Simulation summary

Cl in the Σ = 5 (310) symmetric tilt boundary of fcc Cu, tilt axis [001], 1.24 solute atoms per nm²; PBEsol (remark: the same calculation in r2SCAN missed its lab check); segregation energy from its most stable site in bulk Cu (negative if bound) (most stable site): -1.10 eV